Computed values

## a-In-Zn-O (cation ratio In:Zn = 5:1), free of defects
r2SCAN ΔSCF results
remark: such values missed their lab check; a learned potential made the glass
sample-minus-crystalline ZnO shift in the mean O 1s − Zn 2p binding-energy difference, max over 7 quenched samples: -0.41 eV
1σ scatter of the shift in mean BE(O 1s) − mean BE(Zn 2p) over 7 quenched structures: 0.07 eV

## amorphous In-Zn oxide (In:Zn = 1:2), defect-free
LAK ΔSCF on r2SCAN geometries results
remark: such values missed their lab check; a learned potential made the glass
sample-minus-crystalline ZnO shift in the mean O 1s − Zn 2p binding-energy difference, max over 7 quenched samples: -0.44 eV
1σ scatter of the shift in mean BE(O 1s) − mean BE(Zn 2p) over 7 quenched structures: 0.06 eV